Calculated properties

r2SCAN+rVV10 gives Nb4WSe10 (R3m) a Nb spin moment magnitude (with SOC) of 0.53 Bohr magnetons and a net μ_spin (SOC) of 3.55 μB per formula unit.